In3Al6BC2 (C2/m, no. 12) by HSE → E_form 0.04 eV/atom
Hf2NbAl(010) surface (Cmcm, no. 63), film thickness 14.8 Å by HSE → electron work function 3.80 eV
GaAl6P2As5 (Imm2, no. 44), neutral point defect Al_i, 28-atom cell, chemical potentials of the pure elements by HSE (remark: doubtful: it includes the strain energy of another functional's geometry) → ΔEf 3.42 eV
YScSi(100) surface (I4/mmm, no. 139), film thickness 6.3 Å by r²SCAN → average nearest-neighbor distance 2.878 angstrom, slab thickness d between the centres of the outermost atoms 4.934 angstrom, smallest interatomic separation 2.767 angstrom
RhCo2Ni(11-20) surface (P3m1, no. 156), film thickness 7.7 Å by HSE → magnetic moment 1.36 μB per atom
CaAl2O4 (calcium monoaluminate) (P2_1/m, no. 11), point defect Mn_Ca, substituted fraction x = 1/4 by GGA-PBEsol → net spin magnetic moment per cell 5 μ_B, maximum atom-resolved spin moment 4.326 μ_B
Ta3W5 (Im-3m, no. 229) by HSE → incompressibility 284 GPa
Sr2Pt3Zn6(10-10) surface (P-62m, no. 189), film thickness 13.3 Å by HSE → electron work function 3.18 eV